| Compound | System | Functional | Remark | Result |
|---|---|---|---|---|
| a free-standing (101) film of 6 cation layers cut from tetragonal (P42/nmc) HfO2 | indexed on a 3.6 × 3.6 × 5.2 Å cell, bare, doped with 2 Y for Hf and 1 O vacancy per 45 Å² cell, dopants in the outermost cation layer | PBEsol on r2SCAN+rVV10 geometries | not checked against measurements; the doped film is only metastable | energy of solution of cubic bixbyite Y2O3 with formation of monoclinic HfO2 -0.797 eV per Y; doping-induced change in the vacuum level difference (dopant-side surface minus opposite surface) -0.14 eV |
| free-standing Hf0.5Zr0.5O2 slab (parent phase: polar orthorhombic Pca21, orientation: (100), cation layers: 6) | polar axis c, Hf and Zr in alternate planes, 1×2 cell, bare, doped with 2 Y for Hf and 1 O vacancy per 51 Å² cell, dopants in the outermost cation layer at the face with the lower vacuum level before doping | r2SCAN+rVV10 | not checked against measurements; the doped film is only metastable | energy of solution of cubic bixbyite Y2O3 with formation of monoclinic HfO2 0.108 eV per Y; ΔE_vac(doped) − ΔE_vac(undoped), both taken as the originally higher-E_vac face minus the originally lower one 1.22 eV |
| 7-cation-layer α-Al2O3(0001) slab (corundum, R-3c) in vacuum | indexed on a 4.8 × 4.8 × 13.0 Å cell, 2×2 cell, bare, doped with 1 Y for Al per 78 Å² cell, dopants in the outermost cation layer | one-shot HSE06 on r2SCAN+rVV10 orbitals and geometries | not checked against measurements | solution energy (taking up bixbyite Y2O3 and giving off corundum) 0.676 eV per Y |
| free-standing ZrO2 slab (parent phase: polar orthorhombic Pca21, orientation: (100), cation layers: 6) | Y-doped in the outermost cation plane, 2 Zr replaced and 1 O removed per 1×2 cell of 51 Å², no adsorbates, polar axis c | r2SCAN on r2SCAN+rVV10 geometries | not checked against measurements; the doped film is only metastable | energy of solution of cubic bixbyite Y2O3 with formation of monoclinic ZrO2 0.305 eV per Y; doping-induced change in the vacuum level difference (dopant-side surface minus opposite surface) -0.93 eV |